(010) Au9Sn surface (No. 12), 4.2 Å thick layer
functional: DFT-r2SCAN
surface energy: 0.93 J/m²

MoNi5 (No. 189), W-on-Mo substitution (WMo), 1/6 substitution
functional: r2SCAN+SOC
remark: doubtful: it includes the strain energy of another functional's geometry
substitution energy: -0.07 eV

LaGaSe2 (No. 26), neutral La vacancy defect (VLa), supercell size: 32 atoms, reference: pure elements
functional: DFT-HSE06
remark: doubtful: it includes the strain energy of another functional's geometry
formation energy E_f: 6.34 eV

CaAgCuSi2, film with its surfaces parallel to the (100) planes, with a thickness of about 8 Å
functional: DFT-r2SCAN
remark: doubtful: the k-mesh, or the interpolation on it, may be too coarse
WF: 3.99 eV

Ca2Ag4Al5 (No. 69), Sn-on-Al substitution (SnAl) (site 3 of 3), 1/15 substitution
functional: DFT-HSE06
substitution energy: 0.19 eV

W2TiMoTe8 (No. 25), Bi-on-Ti substitution (BiTi), 1/4 substitution
functional: DFT-r2SCAN
remark: doubtful: it includes the strain energy of another functional's geometry
substitution energy: 3.53 eV

(010) BaAuBiSe3 surface (No. 11), 8.5 Å thick layer
functional: DFT-HSE06
remark: doubtful: the cells may differ in a second way, such as a distortion that only some of them made, so their differences needn't come from the stated change
ionisation energy: 6.12 eV

Pd8Ga2Ge (Immm)
functional: DFT-r2SCAN
density of states N(E) averaged over approximately E_F ± 0.4 eV: 0.398 states/eV per atom

Fe2CoNi3 (No. 164)
functional: EAM (force field)
shear modulus (VRH average): 58.81 GPa
E_VRH: 156.6 GPa
elastic stiffness coefficient c11: 276.9 GPa
elastic stiffness coefficient c12: 111.3 GPa
elastic stiffness coefficient c13: 78.84 GPa
elastic stiffness coefficient c33: 299.3 GPa

AgZnGa (P3m1)
functional: DFT-PBEsol
V/N: 15.9 Å^3/atom

(010) ordered In0.25Al0.75P0.5As0.5 surface (No. 8), 10.0 Å thick layer
functional: r2SCAN+D3(BJ)
ionisation energy: 5.66 eV

VMoAs4 (No. 8)
functional: DFT-HSE06
density of states N(E) averaged over approximately E_F ± 0.2 eV: 0.328 states/eV per atom

AuAg2 (No. 139)
functional: DFT-r2SCAN
cell parameter a: 2.880 Å
lattice parameter c: 12.54 Å

(10-10) Mg2Ir3Sb surface (No. 164), 11.5 Å thick layer
functional: DFT-PBEsol
density of states N(E) averaged over approximately E_F ± 0.2 eV: 0.382 states/eV per atom

Ti2AlN (P63/mmc)
functional: DFT-HSE06
remark: doubtful: it includes the strain energy of another functional's geometry
formation energy: -1.27 eV/atom

BaMgO2 (Pnma)
functional: DFT (LDA)
remark: doubtful: it includes the strain energy of another functional's geometry
formation energy: -2.98 eV/atom

Sn3Se2S4 (Cm)
functional: rev-vdW-DF2
harmonic average of the effective mass of holes over crystal directions: 0.652 m₀
mixing enthalpy with respect to R-3m SnS2 and R-3m SnSe2: 7.593 meV per atom

(11-20) ordered Hg0.5Zn0.5Se0.25Te0.75 surface (No. 156), 6.6 Å thick layer
functional: EV93
electron affinity: 3.49 eV

Sr2ZrMnO6 (No. 225), K-on-Sr substitution (KSr), 1/8 substitution
functional: optB86b-vdW+U
remark: not the ground state; doubtful: the moment doesn't fit the electron count, so bands are partly filled on this k-mesh
total spin magnetic moment of the cell: 12.29 μB
largest single-site spin moment (m_max): 2.938 μB

(110) WRu2Si surface (No. 123), 4.0 Å thick layer
functional: HSEsol+SOC
WF: 4.85 eV

VW4CrN6 (No. 156), Ni-on-Cr substitution (Ni_{Cr}), 1/4 substitution
functional: DFT-PBEsol
remark: doubtful
density of states N(E) averaged over approximately E_F ± 0.4 eV: 0.478 states/eV per atom
DOS spin polarization near E_F: 5.90 %
total spin magnetic moment of the cell: 2.078 μB
largest single-site spin moment (m_max): 1.588 μB

La4PtSeS2 (No. 10), P-on-Se substitution (PSe), 1/4 substitution
functional: DFT-r2SCAN
density of states N(E) averaged over approximately E_F ± 0.4 eV: 0.659 states/eV per atom

(100) MnPtCu2 surface (No. 139), 7.4 Å thick layer
functional: DFT-r2SCAN
nearest-neighbor distance averaged over all atoms: 2.580 Å
separation of the film's two opposite outermost atomic planes: 5.675 Å
shortest interatomic distance: 2.558 Å

ZrTi2In5 (No. 139), neutral Zr-on-In antisite defect (ZrIn) (next to 6 In, 4 Ti and 2 Zr), supercell of 32 atoms
functional: BEEF-vdW
density of states N(E) averaged over approximately E_F ± 0.4 eV: 0.685 states/eV per atom